With HSE06+D3, we obtain for a sheet of monoclinic In₂TeSe (Cm, #8) (4 layers) a computed band gap of 1.40 eV.
Calculations on an orthorhombic VCo₅(100) slab (Cmmm, #65) (8.7 Å film) with vdW-DF-cx (remark: doubtful: it includes the strain energy of another functional's geometry) yield a surface energy of 3.42 J/m2.
Calculations on substitutional Cr on the W site (Cr_W) in cubic TiV₄W (F4̄3m, #216) (1 in 4) with MGGAC yield a density of states within about 0.4 eV of the Fermi level of 1.450 states/eV per atom.
Calculations on the (101) surface of Nb4NiP (P4/mcc) (7.7 Å film) with r2SCAN yield a mean distance to the nearest neighbour of 2.518 Å, a distance between the film's outermost nuclei of 6.385 Å and a shortest distance between two atoms of 2.410 Å.